First-principles data

Within DFT-r2SCAN, RhAcGe3 (111) in Pm-3n is found to have a surface energy of 0.8 J/m2.
Within DFT-r2SCAN, V2TiMgO8 (10-1) in C2/m is found to have a surface energy of 0.6 J/m2.
Within DFT-r2SCAN, CaCu5-type Ni5La (11-20) in P6/mmm is found to have a surface energy of 1.9 J/m2.
AlPtSi (111) in F-43m was studied in DFT-PBEsol, where its surface energy equals 1.3 J/m2.
The (100) surface of Zn2BeS3 in Cmc21 was studied in r2SCAN+rVV10, where its surface energy equals 0.7 J/m2.
Within r2SCAN+rVV10, Ti3ON (10-14) in R3c is found to have a surface energy of 2.5 J/m2.
Within DFT-r2SCAN, Ta3SnY8O21 (130) in C2 (remark: may be polar) is found to have a surface energy of 1.2 J/m2.
Gd3NTe3 (100) in P21/c was studied in r2SCAN+rVV10, where its surface energy equals 0.8 J/m2.
Within DFT-r2SCAN, TaSr2TlO6 (010) in P21/c is found to have a surface energy of 1.1 J/m2.
Within DFT-r2SCAN, Sn2InCuPt2Zr3 (021) in Imm2 (remark: may be polar) is found to have a surface energy of 1.8 J/m2.
Within DFT-r2SCAN, Bi2BaO6 (10-11) in P-31m is found to have a surface energy of 0.7 J/m2.
The (001) surface of LaCu3 in Pmma was studied in r2SCAN+rVV10, where its surface energy equals 1.1 J/m2.
Within DFT-r2SCAN, GaHg2Cu (001) in I4/mcm is found to have a surface energy of 0.5 J/m2.
Within DFT-r2SCAN, PtIr6Mg4As6 (111) in Im-3m is found to have a surface energy of 1.0 J/m2.
Ti4Mg3PbO12 (310) in Im-3 was studied in DFT-r2SCAN (remark: perhaps lowered by a distortion), where its surface energy equals 1.2 J/m2.
Within r2SCAN+rVV10, Bi2CuAc (112) in I4/mmm is found to have a surface energy of 0.8 J/m2.
Within DFT-r2SCAN, W2ScAuN4 (10-14) in R-3m is found to have a surface energy of 1.9 J/m2.
Within DFT-r2SCAN, Al2ZnRu3Ti6 (316) in I4/mmm is found to have a surface energy of 2.0 J/m2.
Zn3La5P3O5Br2 (101) in P4/nmm was studied in r2SCAN+rVV10 (remark: perhaps lowered by a distortion), where its surface energy equals 1.1 J/m2.
Within DFT-r2SCAN, the (01-11) surface of Be4AlSi2C4N in P3m1 (remark: may be polar) is found to have a surface energy of 2.2 J/m2.
Within DFT-r2SCAN, Fe2CaSi2 (105) in I4/mmm is found to have a surface energy of 1.5 J/m2.
Within r2SCAN+U+rVV10, Ti3La2Cs2O10 (001) in I4/mmm is found to have a surface energy of 0.2 J/m2.
BiAg2Br2F3 (001) in P-1 was studied in DFT-r2SCAN, where its surface energy equals 0.1 J/m2.
The (10-10) surface of Ti3TaO2 in P-6m2 was studied in DFT-r2SCAN, where its surface energy equals 2.1 J/m2.